Calculated properties

rev-vdW-DF2 gives HI adsorbed on Al-terminated θ-CuAl2(001) precovered with 6.8 I per nm² (1.46 nm² cell) (remark: this method missed its lab check on clean surfaces) a surface binding energy of the adsorbate, Eb (negative if bound) of -0.25 eV.